{"compound": "CoPt8", "space_group": "I4/mmm", "system": "(100) surface, 12.4 Å film", "method": "vdW-DF2", "E_vac − E_F [eV]": 5.63}
{"compound": "VSb3Se8", "space_group": "R-3m", "system": "atomically thin sheet, 2 layers thick", "method": "r²SCAN+D3(BJ)", "E_vac − E_F [eV]": 5.61}
{"compound": "La3Ta2N6", "space_group": "I4/mmm", "system": "(101)-oriented surface, 4.0 Å thick", "method": "HISS", "E_vac − E_F [eV]": 2.48}
{"compound": "Ni2Si", "space_group": "P4/nmm", "system": "(100)-oriented surface, 5.1 Å thick", "method": "r²SCAN+rVV10", "E_vac − E_F [eV]": 4.77, "measured": "Ni2Si (Pnma): work function 4.79 eV (polycrystal)"}
{"compound": "HfCuZn", "space_group": "P-6m2", "system": "(11-20)-oriented surface, 8.6 Å thick", "method": "HSE06", "E_vac − E_F [eV]": 4.42}
{"compound": "La2AsSb", "space_group": "P4/mmm", "system": "(110)-oriented surface, 18.9 Å thick", "method": "r²SCAN+D3(BJ)-ATM", "E_vac − E_F [eV]": 3.96}
{"compound": "Hf3Zr3AuSb2", "space_group": "P-62m", "system": "(10-10)-oriented surface, 13.3 Å thick", "method": "r²SCAN+SOC", "E_vac − E_F [eV]": 4.00}
{"compound": "AgSn2Sb", "space_group": "R-3m", "system": "(11-20) surface, 8.4 Å film", "method": "PBEsol", "E_vac − E_F [eV]": 4.26}
{"compound": "RhSn4", "space_group": "I4_1/acd", "system": "(110)-oriented surface, 4.4 Å thick", "method": "PBEsol", "E_vac − E_F [eV]": 4.41}
{"compound": "YIr4Ga6", "system": "(001) slab, slab thickness of about 9 Å, indexed in the ordered cell, Ga atoms nearest the surface replaced with Ge", "method": "vdW-DF2", "E_vac − E_F [eV]": 4.96}
{"compound": "AgInSn", "space_group": "F-43m", "system": "(110)-oriented surface, 7.0 Å thick", "method": "WC", "E_vac − E_F [eV]": 4.08}
{"compound": "HfOsAs", "space_group": "P-62m", "system": "(10-10) surface, 5.6 Å film", "method": "HSE06", "E_vac − E_F [eV]": 4.09}
{"compound": "Pt3Ni", "space_group": "R-3m", "system": "(11-20)-oriented surface, 8.2 Å thick", "method": "PBEsol", "E_vac − E_F [eV]": 5.28}
{"compound": "AuHf", "space_group": "P4/nmm", "system": "(001)-oriented surface, 12.5 Å thick", "method": "r2SCAN", "E_vac − E_F [eV]": 4.07}
{"compound": "Ca2Pt2Pd2P3", "space_group": "I-4m2", "system": "(100) surface, 4.1 Å film", "method": "r2SCAN", "E_vac − E_F [eV]": 4.22}
{"compound": "Ta4W3", "space_group": "Cm", "system": "(010)-oriented surface, 4.8 Å thick", "method": "r2SCAN", "E_vac − E_F [eV]": 3.58}
{"compound": "MgYAu4Zn2", "space_group": "R-3m", "system": "(11-20) surface, 9.0 Å film", "method": "HSE06", "E_vac − E_F [eV]": 4.26}
{"compound": "TiTaC", "space_group": "P3m1", "system": "(11-20)-oriented surface, 6.1 Å thick", "method": "PBEsol", "E_vac − E_F [eV]": 3.44}
{"compound": "Hf4RuRh3", "space_group": "I4/mmm", "system": "(100)-oriented surface, 4.5 Å thick", "method": "PBEsol", "E_vac − E_F [eV]": 4.01}
{"compound": "NiCu2Sn4", "space_group": "C2/m", "system": "(001)-oriented surface, 5.1 Å thick", "method": "LDA", "remark": "doubtful", "E_vac − E_F [eV]": 4.47}
{"compound": "L12 Fe3Pt", "space_group": "Pm-3m", "system": "(311) surface, 6.6 Å film", "method": "r²SCAN+rVV10", "E_vac − E_F [eV]": 4.45}
{"compound": "TaNb3O8", "space_group": "Immm", "system": "(001)-oriented surface, 3.5 Å thick", "method": "r2SCAN", "E_vac − E_F [eV]": 5.48}
{"compound": "HfRuPtSi2", "space_group": "I-4m2", "system": "(100)-oriented surface, 5.9 Å thick", "method": "PBEsol", "E_vac − E_F [eV]": 4.75}
{"compound": "TiTaMoIr", "system": "(110) slab, ca. 9 Å thick", "method": "PBEsol", "E_vac − E_F [eV]": 4.70}